| formula | space group | theory | powder average of the second-order non-linear coefficient d at zero frequency [pm/V] | static SHG d_max (parallel polarizations) [pm/V] |
|---|---|---|---|---|
| ScAsS3 | #36 | r2SCAN, static, by perturbation theory | 23.18 | 39.28 |
| KNaCuAsSe4 | I-4 | r2SCAN, static, by perturbation theory | 169.02 | 230.92 |
| MoV2HfSrO11 | #9 | r2SCAN, static, by perturbation theory | 7.28 | 12.00 |
| Zn2BF4As | #122 | r2SCAN, static, by perturbation theory | 2.33 | 3.19 |
| Ga3Na4Si3O12Br | #218 | r2SCAN, static, by perturbation theory | 0.68 | 0.92 |
| ZnSeS2 | #40 | r2SCAN, static, by perturbation theory | 32.11 | 57.28 |
| BONH2 | Cc | r2SCAN, static, by perturbation theory | 1.40 | 2.04 |
| (PH4)Cl·3HF | #1 | r2SCAN, static, by perturbation theory | 1.56 | 2.74 |